We ran LDA on Cu3TaSe2S2 (Cmm2) (remark: doubtful: it includes the strain energy of another functional's geometry) and found that its ΔE$_f$ is -0.54 eV atom⁻¹. We ran GGA-PBE on the tetragonal LaCuOTe(100) surface (P4/nmm) (slab thickness = 6.3 Å) and found that its mean nearest-neighbour distance is 2.427 Å, its slab thickness between the outermost nuclei is 4.688 Å and its minimum distance between any two atoms is 2.254 Å. We ran GGA-PBEsol on the (10-10) surface of Zr2AlN (P63/mmc) (8.4 Å film) and found that its mean nearest-neighbour distance is 2.354 Å, its slab thickness between the outermost nuclei is 7.013 Å and its minimum distance between any two atoms is 2.180 Å. When C$_{Ge}$ in BC8 Ge (sublattice concentration 1/32) is calculated with LDA, the near-Fermi-level density of states (DOS, window half-width ≈ 0.4 eV) is 0.218 states/eV per atom.